{"formula": "Al3 Zr1(1 0 1)", "sg": "No. 139", "case": "outer planes as cut: Al/Zr/Al/Zr at depths of 0.0/0.5/1.0/1.4 Å, axes: 4.0 × 4.0 × 17.3 Å", "xc": "RPBE//rev-vdW-DF2", "remark": "not checked against measurements", "work function [eV]": 4.03, "measured": "Al3 Zr1 (phase not stated): work function = 3.31 eV (1400 K, approximate)"}
{"formula": "amorphous oxide with a metal composition of In:Ga:Zn = 1:1:4", "case": "Zn atom (bonded to 3 O and 1 H; to 4 O without the defect; 1.74 Å from the defect) at an O vacancy holding one H (charge +1; as H on metal; the missing O was bonded to 1 Ga and 2 Zn; nearest metals Zn at 1.9 Å, Ga at 1.9 Å, Zn at 2.3 Å, Zn at 3.5 Å and In at 3.6 Å)", "xc": "LAK on r2SCAN geometries", "remark": "such values missed their lab check; a learned potential made the glass", "quadrupole coupling C_Q of ⁶⁷Zn [MHz]": 12.7}
{"formula": "Cu", "sg": "No. 225", "case": "Sn solute atom at the (111) surface, unreconstructed, with the B step (close-packed, with a triangular microfacet), on the vicinal (332) surface with terraces 11.7 Å wide, one Sn per 7.6 Å of step", "xc": "DFT-PBEsol", "remark": "not checked against measurements; sensitive to the k-mesh", "binding energy to the step (from its best terrace site to its best step site, positive if it gathers at steps) [eV]": 0.24, "change in the step energy per length (on moving the Sn from the terrace to the step) [meV/Å]": -31, "log10 of the ratio of its best step site's occupancy to its best terrace site's (dilute Boltzmann estimate at 25 °C)": 4.0, "log10 of the ratio of its best step site's occupancy to its best terrace site's (dilute Boltzmann estimate at 200 °C)": 2.5, "log10 of the ratio of its best step site's occupancy to its best terrace site's (dilute Boltzmann estimate at 400 °C)": 1.8}
{"formula": "low-density amorphous structure of InGaZnO4 at 4.75 grams per cubic centimetre", "case": "O atom (bonded to 1 In, 1 Ga and 1 Zn; 3.91 Å from the defect) at an O vacancy holding one H (charge +1; as H on metal; the missing O was bonded to 2 In, 1 Ga and 1 Zn; nearest metals Zn at 2.1 Å, Ga at 2.2 Å, In at 2.6 Å, In at 2.7 Å and Ga at 3.3 Å)", "xc": "DFT (r2SCAN)", "remark": "not checked against measurements; a learned potential made the glass; without the cell's charged background, about 0.2 eV higher per unit of positive charge; with the core hole its sign may differ", "initial-state O 1s binding-energy shift (relative to its element's mean in the defect-free film) [eV]": -0.26, "initial-state O 1s binding-energy shift (relative to the same atom without the defect) [eV]": 0.02}